{"formula": "MoVS3Te", "sg": "P-6m2, hexagonal", "case": "neutral S antisite on the Te site (S_Te), 36-atom cell", "xc": "PBEsol+DMFT", "maximum PM-phase persistent d-shell moment [Bohr magnetons]": 0.550, "largest instantaneous d-shell magnetic moment [Bohr magnetons]": 1.838}
{"formula": "Na2RhF6", "sg": "P-31m, trigonal", "xc": "PBEsol+DMFT", "maximum PM-phase persistent d-shell moment [Bohr magnetons]": 0.921, "largest instantaneous d-shell magnetic moment [Bohr magnetons]": 1.347}
{"formula": "Y3RhPd2InSn2(010) surface", "sg": "Amm2, orthorhombic", "case": "6.6 Å film", "xc": "PBEsol+DMFT", "maximum PM-phase persistent d-shell moment [Bohr magnetons]": 0.032, "largest instantaneous d-shell magnetic moment [Bohr magnetons]": 1.163, "quasiparticle mass enhancement 1/Z": 1.012}
{"formula": "MgFe6Ge4", "case": "(0001)-oriented film, about 13 Å thick (on the ordered crystal's own axes)", "xc": "PBEsol+DMFT", "maximum PM-phase persistent d-shell moment [Bohr magnetons]": 1.641, "largest instantaneous d-shell magnetic moment [Bohr magnetons]": 2.261, "quasiparticle mass enhancement 1/Z": 3.491}
{"formula": "L12 Ni3Fe", "sg": "Pm-3m, cubic", "case": "substitutional Al impurity at the Fe site (AlFe), 1 in 8", "xc": "PBEsol+DMFT", "maximum PM-phase persistent d-shell moment [Bohr magnetons]": 2.584, "largest instantaneous d-shell magnetic moment [Bohr magnetons]": 2.792}
{"formula": "L10 NiFe", "xc": "PBEsol+DMFT", "maximum PM-phase persistent d-shell moment [Bohr magnetons]": 2.219, "largest instantaneous d-shell magnetic moment [Bohr magnetons]": 2.578}
{"formula": "2H-VSe2", "sg": "P63/mmc", "xc": "PBEsol+DMFT", "maximum PM-phase persistent d-shell moment [Bohr magnetons]": 0.587, "largest instantaneous d-shell magnetic moment [Bohr magnetons]": 1.873}
{"formula": "FeZn(110) surface", "sg": "P4/mmm, tetragonal", "case": "8.9 Å film", "xc": "PBEsol+DMFT", "maximum PM-phase persistent d-shell moment [Bohr magnetons]": 2.339, "largest instantaneous d-shell magnetic moment [Bohr magnetons]": 2.562}
{"formula": "MgZrIrCo", "sg": "F-43m", "xc": "PBEsol+DMFT", "maximum PM-phase persistent d-shell moment [Bohr magnetons]": 0.248, "largest instantaneous d-shell magnetic moment [Bohr magnetons]": 1.431}
{"formula": "LiNbO2", "sg": "R3m", "xc": "PBEsol+DMFT", "maximum PM-phase persistent d-shell moment [Bohr magnetons]": 0.000, "largest instantaneous d-shell magnetic moment [Bohr magnetons]": 1.509}
{"formula": "V6GeSb", "sg": "Pm-3", "case": "neutral Ge vacancy, 32-atom cell", "xc": "PBEsol+DMFT", "maximum PM-phase persistent d-shell moment [Bohr magnetons]": 0.365, "largest instantaneous d-shell magnetic moment [Bohr magnetons]": 1.943}
{"formula": "Fe2CoSn", "sg": "F-43m", "case": "neutral Sn-on-Co antisite, 32-atom cell", "xc": "PBEsol+DMFT", "maximum PM-phase persistent d-shell moment [Bohr magnetons]": 2.494, "largest instantaneous d-shell magnetic moment [Bohr magnetons]": 2.701}
{"formula": "NbFeCo4", "sg": "F-43m, cubic", "case": "neutral Co antisite on the Fe site (CoFe), 24-atom cell", "xc": "PBEsol+DMFT", "maximum PM-phase persistent d-shell moment [Bohr magnetons]": 2.443, "largest instantaneous d-shell magnetic moment [Bohr magnetons]": 2.696}
{"formula": "MnAuO3", "sg": "P21/m, monoclinic", "xc": "PBEsol+DMFT", "remark": "not the ground state", "maximum PM-phase persistent d-shell moment [Bohr magnetons]": 3.865, "largest instantaneous d-shell magnetic moment [Bohr magnetons]": 3.950}
{"formula": "CoCuAl2", "sg": "Fm-3m", "case": "(110) surface, 6.1 Å film", "xc": "PBEsol+DMFT", "maximum PM-phase persistent d-shell moment [Bohr magnetons]": 0.328, "largest instantaneous d-shell magnetic moment [Bohr magnetons]": 1.386, "quasiparticle mass enhancement 1/Z": 1.470}
{"formula": "C40 CrSi2", "sg": "P6222", "xc": "PBEsol+DMFT", "maximum PM-phase persistent d-shell moment [Bohr magnetons]": 0.053, "largest instantaneous d-shell magnetic moment [Bohr magnetons]": 1.808}
{"formula": "MgInVCl6", "sg": "P312", "xc": "PBEsol+DMFT", "maximum PM-phase persistent d-shell moment [Bohr magnetons]": 2.882, "largest instantaneous d-shell magnetic moment [Bohr magnetons]": 3.030}
{"formula": "Zr2TiGa2(101) surface", "sg": "P4/mbm, tetragonal", "case": "5.0 Å film", "xc": "PBEsol+DMFT", "maximum PM-phase persistent d-shell moment [Bohr magnetons]": 0.326, "largest instantaneous d-shell magnetic moment [Bohr magnetons]": 1.667, "quasiparticle mass enhancement 1/Z": 1.124}
{"formula": "B20 CoSi", "sg": "P213", "case": "Sb substituting for Co, 25% Sb", "xc": "PBEsol+DMFT", "maximum PM-phase persistent d-shell moment [Bohr magnetons]": 0.116, "largest instantaneous d-shell magnetic moment [Bohr magnetons]": 1.352}
{"formula": "YCo2P2(100) surface", "sg": "P4/nmm, tetragonal", "case": "7.7 Å film", "xc": "PBEsol+DMFT", "maximum PM-phase persistent d-shell moment [Bohr magnetons]": 0.267, "largest instantaneous d-shell magnetic moment [Bohr magnetons]": 1.406, "quasiparticle mass enhancement 1/Z": 1.364}
{"formula": "WIrCo2", "sg": "Cmcm, orthorhombic", "xc": "PBEsol+DMFT", "maximum PM-phase persistent d-shell moment [Bohr magnetons]": 0.291, "largest instantaneous d-shell magnetic moment [Bohr magnetons]": 1.480, "quasiparticle mass enhancement 1/Z": 1.473}
{"formula": "stannite Cu2HgSiTe4", "case": "substitutional Mo impurity at the Hg site (MoHg), 1 in 4", "xc": "PBEsol+DMFT", "maximum PM-phase persistent d-shell moment [Bohr magnetons]": 2.126, "largest instantaneous d-shell magnetic moment [Bohr magnetons]": 2.628}
{"formula": "Mg4FePt5Pd4", "sg": "Cm, monoclinic", "case": "middle pair", "xc": "PBEsol+DMFT", "maximum PM-phase persistent d-shell moment [Bohr magnetons]": 2.765, "largest instantaneous d-shell magnetic moment [Bohr magnetons]": 2.897}
{"formula": "V4SiSe8", "sg": "F-43m", "xc": "PBEsol+DMFT", "maximum PM-phase persistent d-shell moment [Bohr magnetons]": 0.865, "largest instantaneous d-shell magnetic moment [Bohr magnetons]": 2.005, "quasiparticle mass enhancement 1/Z": 2.138}